Within a collision-limit estimate on PBE0-D3(BJ), the gas-phase reaction Ti(MeCp)Br3 → Ti(MeCp)Br2 + Br (remark: not checked against measurements) is found to have a log10 of an upper bound on the high-pressure rate constant in s⁻¹ (200 °C) of -13.7, a log10 of an upper bound on the high-pressure rate constant in s⁻¹ (300 °C) of -8.3 and a log10 of an upper bound on the high-pressure rate constant in s⁻¹ (400 °C) of -4.4.
The etch step (*Si)2GeCl2 + Cl2(g) → (*Si)GeCl3 + *SiCl (Cl2 breaking the Ge-Si back bond; once the site has reacted with 1 Cl2) on 2×1-reconstructed Si0.5Ge0.5(100) surface, one Cl per dimer atom (initial bond lengths at one Ge site: Ge–Cl 2.14 and 2.24 Å, Ge–Si 2.37 and 2.46 Å, cell area 1.22 nm²) was studied in rev-vdW-DF2//r2SCAN+rVV10 (remark: r2SCAN+rVV10 missed its lab check on barriers; a lower path may exist; includes the strain of a crowded layer; one random arrangement of the alloy), where its activation barrier (from the adsorbed state) equals 0.51 eV, its transition-state energy (relative to the separated reactants) equals 0.32 eV, its reverse barrier equals 2.56 eV and its overall barrier (largest rise from any state to a later one) equals 0.51 eV.
PH3 on the Al/Co-terminated (110) surface of CoAl was studied in rev-vdW-DF2, where its shortest bond from adsorbate P to surface Co equals 2.14 Å and its P-H bond length within the adsorbate equals 1.43 Å.
Within r2SCAN+rVV10, the ligand transfer O* + Hhfac → O-H* + hfac*, which hands hfac to a top Hf atom (originally bonded to 6 O) on bare monoclinic HfO2(-111) (1.31 nm² cell) is found to have a length of the new O-Hf bond in the product of 2.23 Å and a length of the new H-O bond in the product of 0.97 Å.
Within r2SCAN meta-GGA, the N–Sn complex (N_O–Sn_In) in InGaZnO4 in P2/m, No. 10 (ordered cations, ground-state configuration in each charge state) (remark: the pair may not be bound; not checked against measurements) is found to have a transition level above valence band (+1/0) of 0.14 eV, a pressure coefficient of the transition level's height above the valence band (+1/0) of -19 meV/GPa and a pressure coefficient of the transition level's depth below the conduction band (+1/0) of 39 meV/GPa.
Within ωB97M-V//ωB97X-D3(BJ), the product complex of the gas-phase protolysis Ti(N(CH3)2)4 + CH3OH → Ti(N(CH3)2)3(CH3O) + HN(CH3)2 (singlet) (remark: not checked against measurements) is found to have an enthalpy at 298 K relative to the separated reactants of -101.9 kJ/mol.
Within r2SCAN + Boltzmann transport, D022 TaPd3 in I4/mmm, No. 139 (remark: this method missed its lab check) is found to have an electron mean free path at 295 K, as ρλ over the phonon-limited resistivity (along a) of 15.6 nm, an electron mean free path at 295 K, as ρλ over the phonon-limited resistivity (along c) of 14.5 nm, a current-weighted electron mean free path at 295 K (along a) of 16.3 nm and a current-weighted electron mean free path at 295 K (along c) of 16.2 nm.
F solutes at the symmetric Σ11 (113)[1-10] tilt boundary in fcc Cu (sitting substitutionally on Cu positions, solute excess counted as 3.14 solute atoms per nm²) was studied in r2SCAN meta-GGA, where its shortest F-Cu distance equals 2.11 Å, its Bader charge of the F solute equals -0.76 e and its expansion normal to the boundary, relative to the clean one equals -0.03 Å.